Rb2SeCl4IBr (space group I4mm); HSE (remark: doubtful: it includes the strain energy of another functional's geometry); mixing energy relative to Rb₂SeCl₄Br₂ and Rb₂SeCl₄I₂ in the I4/mmm structure 3.442 meV/atom